Simulation summary

According to rev-vdW-DF2, an ordered monolayer of the alkyne C6H10 (R-C≡CH → RCC* + ½ H2, R = butyl) on bare TiN(100) (4.48 molecules per nm², 2 per cell) (remark: this kind of calculation missed its lab check; such tilts were far too large) has an average angle between the molecular tails and the surface normal of 50 deg.
According to optB86b-vdW, a bilayer of WSSe (Se-W-S from the bottom) on MoSSe (Se-Mo-S from the bottom) midway between AbA BcB and AbA CaC stacking (sites lettered from the bottom, anions in capitals, strained to a common lattice) (remark: not checked against measurements; sensitive to the choice of valence shells) has a relative energy with respect to AbA BcB stacking of 11.57 meV per unit cell and a van der Waals gap (distance between facing atomic planes) of 3.226 Å.
According to DD-RSH-CAM, a titanium interstitial (Ti_i) in α-tellurium dioxide (remark: this charge state isn't settled) has a closest titanium–oxygen distance, charge state +4 of 1.71 Å, a closest titanium–oxygen distance, charge state +2 of 1.78 Å and a closest titanium–oxygen distance, charge state 0 of 1.75 Å.
At the r2SCAN-D4//PBE0-D3(BJ) level, the gas-phase reaction ZnMe(NEtMe) → Zn(NEtMe) + Me (remark: the same calculation in ωB97M-V missed its lab check) shows a DH_298 (bond dissociation enthalpy) of 295.0 kJ/mol.
According to DFT-PBEsol, the band of the bend of CH bonded to two C and Hf (mixed with the C-C stretch of CH bonded to two C and Hf; the 3rd highest in wavenumber of 6 such; 2 modes per cell) at the reacting site after the step O-Hf(C5H5)(NMe2)2* → O-HfH(C5H5)(NMe2)* + MeN=CH2 (earlier: HfCp(NMe2)3 binds at O-H and loses NMe2 as HNMe2) on (101)-oriented alpha-cristobalite SiO2 with 4.9 Q3 Si-OH surface sites per nm² (slab model with a cell area of 1.6 nm²) (remark: not checked against measurements; the product may have lower forms; rough, from few k-points) has a sum of the two in-plane components of the infrared intensity per cell of 13 km/mol.
At the rev-vdW-DF2 level, germanium atom replacing selenium in a free-standing InSe monolayer (remark: not checked against measurements) shows a formation energy when neutral (from diamond-structure Ge and solid Se) of 2.56 eV.
At the optB88-vdW//rev-vdW-DF2 level, the dissociation of adsorbed AlF into adsorbed Al and F on Rh(111) (remark: the same calculation in rev-vdW-DF2 missed its lab check) shows an intrinsic activation energy of the surface step, from the adsorbed reactant of 2.25 eV and a transition-state energy relative to the gas-phase reactant of -0.88 eV.
According to harmonic transition-state theory on optB88-vdW//rev-vdW-DF2, H2* + F* → HF* + H* on Mo(110) (10.7 F/nm² precoverage) (periodic surface cell of 1.12 square nanometres) (remark: the same calculation in rev-vdW-DF2 missed its lab check on clean surfaces' barriers; an adsorbed state may be short-lived; the layer has a lower arrangement that the search missed) has a log10 of the reverse rate constant in s⁻¹ at 300 °C, per site at unit coverages of 7.9.
According to harmonic transition-state theory on rev-vdW-DF2, the transfer of one N(CH3)2 group from adsorbed Ti(N(CH3)2)4 to the Al-terminated Al3Ti(110) surface to leave adsorbed Ti(N(CH3)2)3 (remark: this method missed its lab check on barriers; the barrier may be too low, as DFT didn't follow the whole path) has a log₁₀ of the forward rate constant kf (s⁻¹) at 200 °C of 8.9, a log₁₀ of the forward rate constant kf (s⁻¹) at 300 °C of 9.7, a log₁₀ of the forward rate constant kf (s⁻¹) at 400 °C of 10.2, a log10 of the reverse rate constant in s⁻¹ at 300 °C, per site at unit coverages of -2.8 and a log10 γ at 300 °C, γ = reaction probability per gas-surface collision of -0.8.
According to RPBE on r2SCAN+rVV10 geometries, single lead adatom on suspended monolayer MoS2 (1H polytype) without defects (remark: not checked against measurements; assumes that the spin changes freely) has a through-sheet diffusion barrier from where the atom lands of 7.41 eV.
At the PBEsol with a finer k-mesh on r2SCAN+rVV10 geometries level, a shorted capacitor of polar (Pca21) Hf0.5Zr0.5O2 (111) between Mo-ended MoN(0001) electrodes (6 cation planes thick, ordered alloy, NiAs-type MoN strained to fit the film, abrupt single-domain model, polarization counted from cubic fluorite) (remark: the same calculation in HSE06 missed its lab check; the electrode is strained by up to 5.4%) shows a φBn at the interface where P points from the electrode into the film of 1.23 eV, an electron Schottky barrier height with polarization pointing toward the interface of 0.98 eV, an EF − EV at the interface that the polarisation points away from of 2.79 eV and a Φp (P pointing toward the interface) of 3.04 eV.
According to r2SCAN+rVV10//rev-vdW-DF2, dissociation of adsorbed CH3CCH2 into CH2CCH2* and H* on Al-terminated θ-CuAl2(001) (remark: the same calculation in rev-vdW-DF2 missed its lab check) has an intrinsic activation energy of the surface step, from the adsorbed reactant of 1.53 eV.
According to r2SCAN + SOC + Boltzmann transport with a constant mean free path, Heusler Pd2HfAl (Fm-3m, No. 225) (relaxed using the r2SCAN functional) (remark: the same calculation in r2SCAN missed its lab check; the lattice has imaginary phonons at 295 K in one or more functionals) has an ordinary Hall coefficient R0 in the weak-field limit at 295 K (negative for electron-like carriers) of -0.027 ×10⁻¹⁰ m³/C.
At the hybrid DFT (HSE06) level, O vacancy with added Cl near the amorphous SiO2/amorphous InGaZnO4 interface (model 2) (distance from interface 1 into the amorphous SiO2: 1.7 Å) (remark: one site in one model; a nearby site is lower; a lower state of another sort isn't counted; includes a wider rearrangement of the stack; not checked against measurements) shows a chlorine binding energy (positive when bound, relative to the free atom) for a charge-conserving reaction at q = +1 of 4.71 eV.
At the PBEsol on r2SCAN+rVV10 geometries level, La_Hf at the 180° domain wall on (010) in polar orthorhombic Hf0.5Zr0.5O2 (space group Pca2_1) (with the tetragonal pattern kept and the polar layers in register, cations ordered in planes that alternate along c, at +1% biaxial strain across the polar axis, charge -1, defect at (0, 0, 0) of the non-polar parent's cell, one defect per 53 Å² of wall) (remark: not checked against measurements; uncorrected for its images' field, which can attract the wall) shows an E_bind (defect–wall, positive when attractive) of 0.155 eV and an abs(ΔE) between the two domains of 0.001 eV.
At the DFT (r2SCAN) level, an O atom (bonded to 3 Ga; 3.17 Å from the defect) at an O vacancy (charge 0; the missing O was bonded to 3 Ga; nearest metals Ga at 1.5 Å, Ga at 1.6 Å, Ga at 2.2 Å, Ga at 3.4 Å and Ga at 3.7 Å) in Ga-Zn-O in the amorphous phase (Ga:Zn at. ratio 5:1) (remark: such values missed their lab check; a learned potential made the glass) shows a ¹⁷O quadrupolar coupling constant C_Q of 5.78 MHz and a quadrupole asymmetry parameter η of 0.69.
At the r2SCAN+rVV10 level, the 8-formula-unit perovskite CaTiO3 cell containing 1 Sc and 1 Ta in place of Ti atoms (space group P1, fully optimized lattice, most stable atomic arrangement found) (remark: not checked against measurements) shows an O weight at the valence band maximum (VBM) of 0.95, a titanium character of the conduction-band-edge states of 0.84 and a tantalum character of the conduction-band-edge states of 0.10.
At the rev-vdW-DF2 level, CH3CH2CH2CH* dissociation into CH3CH2CH2C* and H* on the Si-terminated C49-TiSi2(021) surface (a < c < b) (remark: not checked against measurements) shows an energy change of the surface reaction, each species adsorbed on its own of -0.30 eV.
According to ωB97X-D3(BJ), the gas-phase reaction Ru(C2H5)Cp(CO)2 + B(OH)(OSiH3)2 → Ru(OB(OSiH3)2)Cp(CO)2 + C2H6 (second reactant: a molecular model of boron's hydroxyl; surface modeled: silica) has a Ru–C bond distance (reacting bond, first reactant) of 2.13 Å, a Mayer bond order of the first reactant's reacting ruthenium–carbon bond of 0.91, a Hirshfeld charge of Ru in the first reactant of 0.33 e, a H–O interatomic distance for the bond undergoing reaction in the second reactant of 0.96 Å and a Mayer bond order (MBO) of the reactive H–O bond in the second reactant of 0.91.
According to scalar-relativistic PBE0, an isolated neutral P–Ta atom pair (lowest electronic state found, relative to the separated-atom limit) (remark: not checked against measurements; lacks spin-orbit coupling, which matters here) has an interaction potential at an internuclear distance of 1.5 Å of 10.35 eV, an interaction potential at an internuclear distance of 1.6 Å of 4.433 eV, an interaction potential at an internuclear distance of 1.8 Å of -1.890 eV and an interaction potential at an internuclear distance of 2 Å of -4.031 eV.
At the r2SCAN with semicore states level, an O atom (bonded to 2 Ga and 1 Zn at 1.83 to 2.02 Å) in a-InGaZnO4 cooled at a rate of 270 × 10¹² K/s (defect-free, melt-quenched sample 7) (remark: such values missed their lab check; a learned potential made the glass) shows a ¹⁷O quadrupolar coupling constant C_Q of 4.66 MHz.
According to ωB97X-D3(BJ), gaseous BeBr (name: beryllium monobromide) has an energy of zero-point vibrations of 0.044 eV and a harmonic wavenumber (ωe) of 707 cm-1.
According to r2SCAN+rVV10, the reaction Si-Si + NH3 → Si-NH2 + H-Si of one molecule with one Si-Si bond in hydrogenated amorphous silicon, with 10% H (modelled as H12Si108) (at one 2.45 Å bond picked for a low product, with the attacked Si bonded to 1 H and 3 Si, and the leaving Si to 4 Si at angles of 109°, 119° and 122° to the bond, at the transition state) (remark: a learned potential made the glass; the highest of 2 saddles) has a partial-Hessian imaginary frequency (remaining host atoms fixed) of 1091 cm-1, a Si(attacked)–Si(leaving) distance of 3.39 Å, a distance between the attacked Si and the N of the molecule of 1.78 Å, a separation between the incoming molecule's N and the transferred H of 1.30 Å and a Si(leaving)–H(transferred) distance of 1.83 Å.
According to transition-state theory on optB88-vdW//r2SCAN+rVV10, the reaction Ru(tmm)(CO)3 → Ru(tmm)(CO)2* + CO* (Ru(tmm)(CO)3 = tricarbonyl(trimethylenemethane)ruthenium) at a full inhibitor layer of aniline (bound by aniline → C6H6N* + ½ H2; 2.0 per nm²) on bare cobalt(0001) (10 Pa gas pressure, 1.47 nm² cell) (remark: not checked against measurements; from a constrained structure, not a true saddle; the inhibitors move aside, over an unknown barrier; the top may be a constrained point on the way into the layer; with estimated vibrations) has a log10 of the forward rate constant from the adsorbed state (s⁻¹) at 250 °C of 5.9.